DFT results

Formula; Symmetry; Functional; Result
Mg3ZnTe4; P-43m; PBEsol+D3(BJ); "mean high-frequency relative permittivity 6.382; long-wavelength refractive index n_∞ averaged over polarisation directions 2.526; birefringence (n_e − n_o) 0.000"
orthorhombic Zn2Cd3In2S8; F222; r²SCAN+D3(BJ)-ATM; "mean high-frequency relative permittivity 5.492; long-wavelength refractive index n_∞ averaged over polarisation directions 2.344"